First-principles data

| crystal | space group | functional | principal refractive index at 589 nm (axis inclined 24° to c) | 589 nm refractive index along an indicatrix axis inclined at 16° to b | refractive index for 589 nm light polarised at an angle of 20° to the a-axis |
|---|---|---|---|---|---|
| CaAg6F12 | P-1 | r2SCAN shifted to the HSE06 gap | 1.31 | 1.65 | 1.29 |